Simulation summary

Within r²SCAN+rVV10, Ba2MnAs2O8 (P-1, no. 2) (remark: doubtful: it relaxed to a cell whose proportions differ from the given one's by over 8%) is found to have a maximum site-projected spin moment of 4.286 μB.
Within N12, a neutral vacancy on the arsenic sublattice (V_{As}) (site 2 of 2) in Ga3PAsSb (P3m1, no. 156) (36-atom cell, from the pure elements) (remark: doubtful: it includes the strain energy of another functional's geometry) is found to have an E_form of 2.55 eV.